Relaxed structures from a DFT study of Co on Si's site at the perfect 60° dislocation in Si (Fd-3m)

They can include metastable forms and reference structures, such as a clean host or a free molecule. Learned potentials proposed many of the starting structures, and made any amorphous part.

The defect in the perfect supercell (CoSi575, net moment 1 μB), relaxed in r2SCAN:
576
Lattice="20.0042 -18.8602 0 20.0042 18.8602 0 0 0 15.3993" pbc="T T T"
Si 20.005 -16.501 0
Si 22.228 -15.715 0
Si 15.561 -13.356 0
Si 22.232 -13.356 0
Si 17.785 -12.571 0
Si 24.456 -12.57 0
Si 11.113 -10.214 0
Si 17.787 -10.214 0
Si 13.337 -9.429 0
Si 20.011 -9.428 0
Si 26.69 -9.422 -0.001
Si 13.338 -7.072 0
Si 20.015 -7.071 -0.001
Si 8.887 -6.288 0.001
Si 15.562 -6.288 0
Si 22.24 -6.285 -0.001
Si 8.888 -3.931 0
Si 15.561 -3.931 0
Si 22.234 -3.928 0
Si 4.44 -3.145 0
Si 11.112 -3.147 0
Si 17.785 -3.144 0
Si 24.457 -3.142 -0.001
Si 31.12 -3.134 0
Si 4.442 -0.788 0
Si 11.113 -0.79 0.001
Si 17.783 -0.787 0.001
Si 24.453 -0.785 0
Si 31.119 -0.774 0.002
Si 37.782 -0.785 -0.001
Si -0.003 0.001 0
Si 6.665 -0.004 0
Si 13.336 -0.006 0.001
Si 20.006 0 0
Si 26.675 0.001 0
Si 33.341 0.005 0.001
Si 13.336 2.35 0.002
Si 6.665 2.353 0
Si 20.004 2.358 0.001
Si 26.673 2.359 0
Si 33.342 2.362 0.001
Si 8.888 3.134 0
Si 15.559 3.136 0.002
Si 22.227 3.144 0
Si 28.895 3.146 0.001
Si 35.565 3.147 0
Si 8.889 5.49 0.001
Si 15.559 5.492 0.003
Si 22.224 5.502 0
Si 28.894 5.504 0
Si 11.113 6.261 0.001
Si 17.778 6.286 0
Si 24.447 6.288 0
Si 31.118 6.289 0
Si 11.111 8.615 0.004
Si 24.445 8.645 0
Si 19.996 9.431 -0.001
Si 26.669 9.43 0
Si 19.992 11.789 -0.001
Si 26.667 11.788 0.001
Si 22.216 12.573 0.001
Si 22.221 14.93 0
Si 32.227 -6.29 1.848
Si 18.894 -15.715 1.925
Si 18.897 -13.357 1.925
Si 25.563 -13.36 1.925
Si 14.449 -12.571 1.925
Si 21.12 -12.571 1.924
Si 14.45 -10.214 1.925
Si 21.125 -10.213 1.923
Si 27.792 -10.217 1.924
Si 10.001 -9.43 1.926
Si 16.674 -9.429 1.925
Si 23.35 -9.427 1.922
Si 10 -7.073 1.926
Si 16.676 -7.072 1.925
Si 23.365 -7.07 1.916
Si 30.012 -7.066 1.922
Si 12.225 -6.288 1.926
Si 18.901 -6.286 1.924
Si 25.597 -6.287 1.909
Si 5.552 -3.93 1.925
Si 12.225 -3.931 1.926
Si 18.898 -3.929 1.925
Si 25.572 -3.929 1.923
Si 32.228 -3.932 1.917
Si 7.776 -3.146 1.925
Si 14.449 -3.147 1.926
Si 21.121 -3.143 1.925
Si 27.793 -3.144 1.921
Si 34.447 -3.142 1.92
Si 1.107 -0.787 1.924
Si 7.777 -0.789 1.925
Si 14.449 -0.79 1.926
Si 21.118 -0.785 1.925
Si 27.788 -0.785 1.924
Si 34.451 -0.784 1.924
Si 3.331 -0.001 1.925
Si 10.001 -0.005 1.925
Si 16.671 -0.003 1.927
Si 23.341 0.001 1.925
Si 30.007 0.007 1.928
Si 36.673 0.002 1.924
Si 3.333 2.357 1.925
Si 10.001 2.352 1.926
Si 16.671 2.354 1.927
Si 23.338 2.359 1.926
Si 30.006 2.364 1.927
Si 36.675 2.36 1.925
Si 5.556 3.142 1.925
Si 12.225 3.135 1.927
Si 18.892 3.143 1.926
Si 25.561 3.145 1.925
Si 32.23 3.147 1.926
Si 12.224 5.491 1.928
Si 18.89 5.502 1.925
Si 25.559 5.502 1.926
Si 32.23 5.504 1.925
Si 7.782 6.285 1.925
Si 14.442 6.286 1.92
Si 21.112 6.288 1.925
Si 27.782 6.289 1.926
Si 14.442 8.647 1.926
Si 21.108 8.645 1.924
Si 27.781 8.646 1.926
Si 10.007 9.436 1.92
Si 16.659 9.439 1.916
Si 23.331 9.431 1.925
Si 16.618 11.796 1.895
Si 23.329 11.788 1.925
Si 18.856 12.574 1.91
Si 25.553 12.573 1.926
Si 18.883 14.932 1.921
Si 21.108 15.715 1.924
Si 20.004 -16.502 3.85
Si 22.227 -15.716 3.85
Si 15.561 -13.357 3.85
Si 22.23 -13.359 3.85
Si 17.785 -12.572 3.85
Si 24.452 -12.573 3.85
Si 17.788 -10.214 3.849
Si 24.457 -10.215 3.849
Si 20.012 -9.429 3.849
Si 26.679 -9.43 3.849
Si 20.019 -7.072 3.846
Si 26.682 -7.072 3.849
Si 22.245 -6.287 3.844
Si 28.902 -6.286 3.849
Si 22.235 -3.929 3.849
Si 28.899 -3.929 3.849
Si 35.557 -3.926 3.847
Si 4.439 -3.145 3.849
Si 24.457 -3.145 3.848
Si 31.121 -3.146 3.846
Si 4.442 -0.787 3.85
Si 24.454 -0.786 3.849
Si 31.119 -0.786 3.849
Si 37.783 -0.785 3.849
Si -0.002 0 3.85
Si 6.665 -0.002 3.85
Si 26.676 0 3.849
Si 33.341 0.002 3.849
Si 6.667 2.355 3.85
Si 26.673 2.358 3.85
Si 33.341 2.359 3.85
Si 8.89 3.14 3.85
Si 15.556 3.145 3.85
Si 35.564 3.145 3.85
Si 15.554 5.505 3.85
Si 11.113 6.285 3.849
Si 17.776 6.291 3.848
Si 11.111 8.643 3.847
Si 17.769 8.65 3.846
Si 13.329 9.44 3.845
Si 19.992 9.433 3.847
Si 13.326 11.797 3.816
Si 19.977 11.791 3.841
Si 15.546 12.576 3.843
Si 22.206 12.573 3.845
Si 22.219 14.931 3.849
Si 17.776 15.718 3.849
Si 11.114 -10.214 3.85
Si 13.338 -9.429 3.85
Si 13.339 -7.072 3.85
Si 8.886 -6.288 3.851
Si 15.565 -6.288 3.851
Si 8.888 -3.931 3.85
Si 15.562 -3.931 3.85
Si 11.112 -3.146 3.85
Si 17.786 -3.145 3.851
Si 11.113 -0.789 3.85
Si 17.784 -0.787 3.851
Si 13.336 -0.005 3.851
Si 20.006 0 3.851
Si 13.336 2.353 3.852
Si 20.004 2.359 3.851
Si 22.226 3.144 3.851
Si 28.895 3.147 3.852
Si 8.891 5.498 3.85
Si 22.224 5.503 3.851
Si 28.894 5.504 3.851
Si 24.447 6.288 3.85
Si 31.118 6.289 3.85
Si 24.443 8.646 3.85
Si 26.667 9.431 3.85
Si 26.664 11.788 3.851
Si 18.893 -15.716 5.775
Si 18.896 -13.358 5.775
Si 25.562 -13.36 5.775
Si 14.45 -12.572 5.775
Si 21.119 -12.572 5.775
Si 14.451 -10.214 5.775
Si 21.122 -10.215 5.775
Si 27.787 -10.217 5.775
Si 10.001 -9.429 5.775
Si 16.676 -9.43 5.775
Si 23.346 -9.429 5.775
Si 10 -7.072 5.775
Si 16.681 -7.073 5.775
Si 23.348 -7.072 5.775
Si 30.01 -7.072 5.775
Si 12.225 -6.288 5.775
Si 18.907 -6.288 5.775
Si 25.569 -6.286 5.775
Si 32.229 -6.287 5.775
Si 5.551 -3.93 5.775
Si 12.226 -3.931 5.775
Si 18.899 -3.931 5.775
Si 25.567 -3.929 5.775
Si 32.227 -3.929 5.775
Si 7.775 -3.146 5.775
Si 14.45 -3.147 5.775
Si 21.122 -3.145 5.775
Si 27.789 -3.143 5.775
Si 34.449 -3.142 5.775
Si 1.108 -0.786 5.775
Si 7.777 -0.788 5.775
Si 14.449 -0.79 5.775
Si 21.119 -0.787 5.775
Si 27.787 -0.785 5.775
Si 34.451 -0.784 5.775
Si 3.331 -0.001 5.775
Si 10 -0.003 5.775
Si 16.671 0 5.775
Si 23.342 -0.001 5.775
Si 30.009 0 5.775
Si 36.673 0.001 5.775
Si 3.333 2.357 5.775
Si 10.001 2.355 5.775
Si 16.669 2.36 5.775
Si 23.339 2.357 5.775
Si 30.008 2.358 5.775
Si 36.675 2.359 5.775
Si 5.556 3.142 5.775
Si 12.223 3.141 5.775
Si 18.891 3.147 5.775
Si 25.561 3.144 5.775
Si 32.23 3.145 5.775
Si 12.223 5.499 5.775
Si 18.887 5.506 5.775
Si 25.559 5.502 5.775
Si 32.23 5.503 5.775
Si 7.781 6.286 5.775
Si 14.442 6.292 5.775
Si 21.11 6.29 5.775
Si 27.782 6.29 5.775
Si 21.104 8.648 5.775
Si 27.78 8.647 5.775
Si 14.441 8.652 5.775
Si 10.004 9.431 5.775
Si 16.662 9.435 5.775
Si 23.328 9.432 5.775
Si 16.654 11.791 5.775
Si 23.317 11.789 5.775
Si 18.877 12.575 5.775
Si 25.546 12.573 5.775
Si 18.885 14.933 5.775
Si 21.109 15.717 5.775
Si 20.004 -16.502 7.7
Si 22.227 -15.716 7.7
Si 15.561 -13.357 7.7
Si 22.23 -13.359 7.7
Si 17.785 -12.572 7.7
Si 24.452 -12.573 7.7
Si 11.114 -10.214 7.699
Si 17.788 -10.214 7.7
Si 24.456 -10.215 7.7
Si 13.338 -9.429 7.699
Si 20.012 -9.429 7.701
Si 26.679 -9.43 7.701
Si 13.339 -7.072 7.699
Si 20.019 -7.072 7.703
Si 26.682 -7.072 7.701
Si 8.886 -6.288 7.699
Si 15.565 -6.288 7.699
Si 22.245 -6.287 7.706
Si 28.902 -6.286 7.701
Si 8.888 -3.931 7.699
Si 15.562 -3.931 7.699
Si 22.235 -3.929 7.701
Si 28.899 -3.929 7.701
Si 35.557 -3.926 7.702
Si 4.439 -3.145 7.7
Si 11.112 -3.146 7.699
Si 17.786 -3.145 7.699
Si 24.457 -3.145 7.702
Si 31.121 -3.146 7.703
Si 4.442 -0.787 7.7
Si 11.113 -0.789 7.699
Si 17.784 -0.787 7.698
Si 24.454 -0.786 7.7
Si 31.119 -0.786 7.701
Si 37.783 -0.785 7.7
Si -0.002 0 7.7
Si 6.665 -0.002 7.7
Si 13.336 -0.005 7.699
Si 20.006 0 7.699
Si 26.676 0 7.7
Si 33.341 0.002 7.7
Si 6.667 2.355 7.7
Si 13.336 2.353 7.698
Si 20.004 2.359 7.699
Si 26.673 2.358 7.7
Si 33.341 2.359 7.7
Si 8.89 3.14 7.7
Si 15.556 3.145 7.7
Si 22.226 3.144 7.699
Si 28.895 3.147 7.698
Si 35.564 3.145 7.7
Si 8.891 5.498 7.699
Si 15.554 5.505 7.7
Si 22.224 5.503 7.699
Si 28.894 5.504 7.699
Si 11.113 6.285 7.7
Si 17.776 6.291 7.702
Si 24.446 6.288 7.699
Si 31.118 6.289 7.699
Si 11.111 8.643 7.702
Si 24.443 8.646 7.699
Si 17.769 8.65 7.704
Si 13.329 9.44 7.705
Si 19.992 9.433 7.702
Si 26.667 9.431 7.699
Si 13.326 11.797 7.734
Si 19.977 11.791 7.709
Si 26.664 11.788 7.698
Si 15.546 12.576 7.707
Si 22.206 12.573 7.704
Si 22.219 14.931 7.7
Si 17.776 15.718 7.701
Si 18.894 -15.715 9.625
Si 18.897 -13.357 9.625
Si 25.563 -13.36 9.624
Si 14.449 -12.571 9.624
Si 21.12 -12.571 9.625
Si 14.45 -10.214 9.624
Si 21.125 -10.213 9.626
Si 27.792 -10.217 9.625
Si 10.001 -9.43 9.624
Si 16.675 -9.429 9.625
Si 23.35 -9.427 9.627
Si 10 -7.073 9.623
Si 16.676 -7.072 9.625
Si 23.365 -7.07 9.633
Si 30.011 -7.066 9.628
Si 12.225 -6.288 9.624
Si 18.901 -6.286 9.625
Si 25.597 -6.286 9.641
Si 5.552 -3.93 9.624
Si 12.225 -3.931 9.624
Si 18.898 -3.929 9.624
Si 25.572 -3.929 9.627
Si 32.228 -3.932 9.632
Si 7.776 -3.146 9.624
Si 14.449 -3.147 9.624
Si 21.121 -3.143 9.625
Si 27.793 -3.144 9.629
Si 34.447 -3.142 9.629
Si 1.107 -0.787 9.625
Si 7.777 -0.789 9.624
Si 14.449 -0.79 9.623
Si 21.118 -0.785 9.624
Si 27.788 -0.785 9.626
Si 34.451 -0.784 9.625
Si 3.331 -0.001 9.625
Si 10.001 -0.005 9.624
Si 16.672 -0.003 9.623
Si 23.341 0.001 9.624
Si 30.007 0.007 9.622
Si 36.673 0.002 9.625
Si 3.333 2.357 9.624
Si 10.001 2.352 9.624
Si 16.671 2.354 9.622
Si 23.338 2.359 9.624
Si 30.006 2.364 9.623
Si 36.675 2.36 9.625
Si 5.556 3.142 9.624
Si 12.225 3.135 9.623
Si 18.892 3.143 9.624
Si 25.561 3.145 9.624
Si 32.23 3.147 9.624
Si 12.224 5.491 9.621
Si 18.89 5.502 9.624
Si 25.559 5.502 9.624
Si 32.23 5.504 9.624
Si 7.782 6.285 9.625
Si 14.442 6.286 9.629
Si 21.112 6.288 9.624
Si 27.782 6.289 9.624
Si 14.442 8.646 9.624
Si 21.108 8.645 9.625
Si 27.781 8.646 9.624
Si 10.007 9.436 9.629
Si 16.659 9.439 9.634
Si 23.332 9.431 9.625
Si 23.329 11.788 9.624
Si 18.856 12.574 9.64
Si 25.553 12.573 9.624
Si 18.883 14.932 9.628
Si 21.108 15.715 9.626
Si 32.227 -6.29 9.702
Si 16.618 11.796 9.655
Si 20.005 -16.501 11.55
Si 22.228 -15.715 11.55
Si 15.561 -13.356 11.549
Si 22.232 -13.356 11.55
Si 17.785 -12.571 11.55
Si 24.456 -12.57 11.55
Si 11.113 -10.214 11.549
Si 17.787 -10.214 11.55
Si 13.337 -9.429 11.549
Si 20.011 -9.428 11.55
Si 13.338 -7.072 11.549
Si 20.015 -7.071 11.55
Si 8.887 -6.288 11.549
Si 15.562 -6.288 11.549
Si 8.888 -3.931 11.549
Si 15.561 -3.931 11.549
Si 22.234 -3.928 11.55
Si 4.44 -3.145 11.549
Si 11.112 -3.147 11.549
Si 17.785 -3.144 11.549
Si 31.12 -3.134 11.55
Si 4.442 -0.788 11.549
Si 11.113 -0.79 11.549
Si 17.783 -0.787 11.549
Si 24.453 -0.785 11.549
Si 31.119 -0.774 11.548
Si -0.003 0.001 11.55
Si 6.665 -0.004 11.549
Si 13.336 -0.006 11.549
Si 20.006 0 11.549
Si 26.675 0.001 11.549
Si 33.341 0.005 11.549
Si 13.336 2.35 11.548
Si 6.665 2.353 11.549
Si 20.004 2.358 11.549
Si 26.673 2.359 11.549
Si 33.342 2.362 11.549
Si 8.888 3.134 11.549
Si 15.559 3.136 11.547
Si 22.227 3.144 11.549
Si 28.895 3.146 11.549
Si 35.565 3.147 11.549
Si 8.889 5.49 11.548
Si 15.559 5.492 11.547
Si 22.224 5.502 11.549
Si 28.894 5.504 11.549
Si 11.113 6.261 11.549
Si 17.778 6.286 11.55
Si 24.447 6.288 11.549
Si 31.118 6.289 11.549
Si 11.111 8.615 11.545
Si 24.445 8.645 11.549
Si 26.669 9.43 11.549
Si 26.667 11.788 11.549
Si 22.217 12.573 11.549
Si 22.221 14.93 11.55
Si 24.463 -10.211 11.552
Si 26.69 -9.422 11.551
Si 26.73 -7.065 11.572
Si 22.24 -6.285 11.551
Si 28.979 -6.288 11.59
Si 28.907 -3.931 11.553
Si 35.553 -3.93 11.556
Si 24.457 -3.142 11.55
Si 37.782 -0.785 11.551
Si 17.773 8.644 11.553
Si 13.326 9.419 11.565
Si 19.996 9.431 11.551
Si 19.992 11.789 11.55
Si 15.479 12.572 11.596
Si 17.772 15.717 11.552
Si 13.233 11.788 11.718
Si 18.896 -15.712 13.474
Si 18.898 -13.355 13.474
Si 25.566 -13.358 13.474
Si 14.449 -12.571 13.474
Si 21.121 -12.57 13.474
Si 14.45 -10.214 13.474
Si 21.124 -10.213 13.474
Si 27.791 -10.216 13.474
Si 10.001 -9.43 13.474
Si 16.674 -9.429 13.474
Si 23.348 -9.426 13.474
Si 10 -7.073 13.474
Si 16.676 -7.072 13.474
Si 23.356 -7.07 13.474
Si 30.212 -7.07 13.474
Si 12.225 -6.288 13.474
Si 18.9 -6.286 13.474
Si 25.583 -6.284 13.475
Si 5.552 -3.931 13.474
Si 12.225 -3.931 13.474
Si 18.898 -3.929 13.474
Si 25.571 -3.926 13.474
Si 32.23 -3.864 13.474
Si 7.776 -3.147 13.474
Si 14.449 -3.146 13.474
Si 21.12 -3.143 13.474
Si 27.794 -3.142 13.475
Si 34.449 -3.133 13.474
Si 1.109 -0.785 13.474
Si 7.777 -0.79 13.474
Si 14.448 -0.789 13.474
Si 21.118 -0.785 13.474
Si 27.787 -0.784 13.474
Si 34.453 -0.773 13.474
Si 3.332 0 13.474
Si 10 -0.007 13.474
Si 16.671 -0.003 13.474
Si 23.341 0.001 13.474
Si 30.008 0.004 13.475
Si 36.676 0.009 13.474
Si 10 2.349 13.474
Si 3.335 2.358 13.474
Si 16.67 2.354 13.474
Si 23.339 2.358 13.474
Si 30.007 2.362 13.474
Si 36.677 2.365 13.474
Si 5.558 3.143 13.474
Si 12.224 3.129 13.474
Si 18.892 3.143 13.474
Si 25.561 3.145 13.474
Si 32.23 3.146 13.474
Si 12.224 5.482 13.474
Si 18.89 5.5 13.474
Si 25.559 5.502 13.474
Si 32.23 5.504 13.474
Si 7.788 6.285 13.475
Si 14.447 6.261 13.474
Si 21.113 6.287 13.474
Si 27.782 6.289 13.474
Si 14.45 8.616 13.474
Si 21.11 8.645 13.474
Si 27.781 8.646 13.474
Si 10.024 9.421 13.474
Si 16.66 9.436 13.474
Si 23.333 9.43 13.474
Co 12.227 10.852 13.475
Si 16.658 11.794 13.475
Si 23.329 11.788 13.474
Si 18.882 12.574 13.474
Si 25.554 12.572 13.474
Si 18.887 14.932 13.474
Si 21.11 15.717 13.474
Si 13.233 11.789 15.231
Si 24.463 -10.211 15.396
Si 26.73 -7.065 15.377
Si 28.979 -6.288 15.358
Si 28.908 -3.931 15.396
Si 35.553 -3.93 15.393
Si 17.773 8.644 15.396
Si 13.326 9.419 15.384
Si 15.48 12.573 15.353
Si 17.772 15.717 15.397
